Calculated properties

formula & symmetry & system & method & remark & result \\
\hline
amorphous indium gallium oxide with an atomic In:Ga ratio of 1:5 & - & O atom (bonded to 3 Ga; 2.89 Å from the defect) at an O vacancy holding one H (charge -1; as H on metal; the missing O was bonded to 1 In and 2 Ga; nearest metals Ga at 1.9 Å, In at 2.0 Å, Ga at 2.4 Å, Ga at 3.4 Å and Ga at 3.6 Å) & LAK on r2SCAN geometries & such values missed their lab check; a learned potential made the glass; metals trap two of the electrons, and in HSE06 such forms are almost never as stable as charge +1 & NQCC C_Q for ¹⁷O 5.02 MHz \\
reaction Ru(acac)3* → Ru(CH3C(O)CHC(CH2)O)(acac)2* + H* on Ru(0001) precovered with 3.8 NH per nm² & - & 1.59 nm² cell, acac: acetylacetonate & optB88-vdW//rev-vdW-DF2 & the same calculation in rev-vdW-DF2 missed its lab check on clean surfaces' barriers; any barrier to entering the layer is left out & transition-state level on the energy profile, with the gas-phase reactant as zero -1.99 eV \\
reaction SiCl* → Cl* + Si* on Si-terminated tetragonal MoSi2(112) precovered with 4.8 Si per nm² & - & surface cell area 1.24 nm² & harmonic transition-state theory on optB88-vdW//rev-vdW-DF2 & the same calculation in rev-vdW-DF2 missed its lab check on clean surfaces' barriers; an adsorbed state may be short-lived; the barrier may be far too high, as the path may not begin at the reactant's lowest pose; the surface itself rearranges; a lower path, on which other bonds change too, may exist & log10(k_rev/s⁻¹) at 300 °C, per site at unit coverages 3.1 \\
fluorinated β-phase Ga2O3(010) with 11.6 F per square nanometre & - & ligand transfer F* + SiCl4 → Cl* + SiFCl3, which hands Cl to a top Ga atom (originally bonded to 3 F and 2 O; already with 1 Cl in place of as many F), 1.37 nm² surface cell & transition-state theory on r2SCAN+rVV10 & this method missed its lab check on barriers; a lower path may exist; the surface is metastable, as it has a lower form & log10 of the pseudo-first-order rate constant in s⁻¹ per free site, from the gas at 1 Torr and 150 °C -8.0; log10 of the pseudo-first-order rate constant in s⁻¹ per free site, from the gas at 1 Torr and 250 °C -6.2; log10 of the pseudo-first-order rate constant in s⁻¹ per free site, from the gas at 1 Torr and 350 °C -5.0; base-10 logarithm of the forward rate constant in s⁻¹ at 150 °C, with the adsorbed state as the initial state -3.9; base-10 logarithm of the forward rate constant in s⁻¹ at 250 °C, with the adsorbed state as the initial state -0.8; base-10 logarithm of the forward rate constant in s⁻¹ at 350 °C, with the adsorbed state as the initial state 1.4 \\
VN(001)/P4mm-KNbO3(001)/VN(001) capacitor under short-circuit boundary conditions & - & 17 cation planes thick, ending in NbO2, rock-salt VN strained to fit the film, abrupt single-domain model & LDA on r2SCAN+rVV10 geometries & the same calculation in r2SCAN+rVV10 missed its lab check; sensitive to the k-mesh; carriers spilled into the film in r2SCAN+rVV10, so barriers and fields reflect a pinned band edge, not the interface; includes any change in the interface's bonding & n-type SBH difference between polarization states (away from minus toward the electrode) 0.03 eV \\
YAG (Y3Al5O12) & No. 230 & Zn_Al, 24d Wyckoff site with 4 oxygen neighbors, average site–O distance 1.77 Å & DD-RSH-CAM & - & d_min(Zn–O), q = +3 1.79 Å; displacement of Zn from the lattice site in charge state +3 1.44 Å; d_min(Zn–O), q = +2 1.79 Å; displacement of Zn from the lattice site in charge state +2 1.05 Å; d_min(Zn–O), q = 0 1.87 Å; displacement of Zn from the lattice site in charge state 0 0.20 Å \\
ZnO & P63mc & basal 30° Shockley partial, Burgers vector 1/3⟨1-100⟩, line along ⟨11-20⟩, glide plane (0001), core structure: glide set, unreconstructed, dipole array with cores 15 Å apart & r2SCAN & the same calculation in HSE06 missed its lab check & highest occupied electronic state of the two cores, referenced to the bulk valence band edge (bulk E_g = 1.26 eV) 0.84 eV; lowest unoccupied level relative to the bulk VBM (over both cores, bulk band gap 1.26 eV) 1.10 eV \\
InP & P63mc & inversion domain boundary of the type IDB* on (10-10) & r2SCAN & not checked against measurements & fault energy per unit area 176 mJ/m² \\
Cl⁺ elimination from WH2Cl3⁺ in vacuum to yield WH2Cl2 & - & - & ωB97M-V//ωB97X-D3(BJ) & not checked against measurements & fragmentation energy at 0 K 8.14 eV \\
AlN in the flat-layer P6_3/mmc-type hexagonal structure (planarity imposed), 12.5% of cation sites occupied by B & - & zero stress, one Al42B6N48 special quasirandom structure (SQS) & r2SCAN & not checked against measurements & total energy relative to the wurtzite structure 296.1 meV per formula unit \\
rutile TiO2 with 2 Ga for Ti and 2 interstitial Li in 8 formula units & - & lowest arrangement found, stress-free, space group C2, the ideal rutile cell's axes a ≤ b & PBEsol on r2SCAN+rVV10 geometries & this method missed its lab check; functionals give different forms of the rutile cell & ε_∞ along a 5.23; electronic dielectric constant ε_∞ along b 5.11; ε_∞ along c 6.51 \\
wurtzite AlN & - & Mo_Al, q = +3, defect density 1×10²⁰ cm⁻³, without phonon-carrier scattering & PBEsol (partly with r2SCAN force constants) + T-matrix and Boltzmann transport & the same calculation in r2SCAN missed its lab check on dopants that give free carriers; the defect's scattering is probably a little low; from a small supercell, whose images affect the defect strongly & lattice thermal conductivity perpendicular to the c axis at 300 K 111 W/(m K); lattice thermal conductivity along the c axis at 300 K 103 W/(m K) \\
Os & No. 194 & neutral V_Os & r2SCAN & not checked against measurements & defect formation enthalpy ΔH_f 3.33 eV \\
La,Sc-codoped polar orthorhombic (Pca2_1) Hf0.5Zr0.5O2 with La on 3.12% and Sc on 3.12% of the cation sites and compensating vacancies on 1.56% of the O sites & - & stress-free, one SQS (Hf15Zr15LaScO63), homogeneous switching, polar layers become spacers and spacers become polar & r2SCAN+rVV10 & - & average anion displacement relative to the cations 0.529 Å; effective charge of an anion over its travel -1.95 e \\
monoclinic HfO2 & No. 14 & Li_Hf, charge -1, atom: Li with 5 O at 1.94 to 2.30 Å, part of the defect & HSE06 ΔSCF on r2SCAN geometries & such values missed their lab check, which had only other elements & Li 1s core-level binding energy shift relative to substitutional Li on the Hf site in charge state -3 0.53 eV \\
gas-phase dissociative ionization e⁻ + Co(C2Me2)(CO)(NO) → Co(C2Me2)(NO)⁺ + CO + 2 e⁻ & - & C2Me2: 2-butyne & ωB97M-V//ωB97X-D3(BJ) & not checked against measurements; far from the other functionals; spin-contaminated; a ground state's spin is unsure & 0 K thermochemical limit for the reaction 7.82 eV \\